At the HSE06 level, Zn₂In₂O₅ in R3m, No. 160 shows a calculated smallest direct gap of 2.47 eV, a mass per unit volume of 6.29 g/cm³ and an energy above the lowest-energy combination of other phases of 86 meV per atom.
At the evGW0 from r2SCAN level, tellurium disulfide (TeS₂) in R3̄m, No. 166 shows a minimum direct band gap (evGW0) of 0.80 eV.
At the r2SCAN, against HSE06's band edges level, a Pd substitutional on B (PdB) in magnesium heptaboride (MgB₇) in Imma, No. 74 shows a donor energy level below the bottom of the conduction band of 0.52 eV, an acceptor transition level relative to the valence band maximum of 2.09 eV and a trap depth of the deepest defect level, relative to the nearest band edge of 0.95 eV.
At the r2SCAN level, La₂NiOsO₆ in R3̄, No. 148 shows a highest magnetic moment on any atom of 1.59 μB, a saturation magnetic polarisation Js of 0.00 T and a magnetic energy difference ΔE = E_other − EFM (lowest-energy other order) of -41 meV per magnetic atom.